{"formula": "MgZnHgO₃", "sg": "#10", "xc": "DFT (LDA)", "remark": "doubtful: it includes the strain energy of another functional's geometry", "ΔE_mix vs. R3̄m Zn₂HgO₃ and R3̄m Mg₂HgO₃ [meV/atom]": -3.811}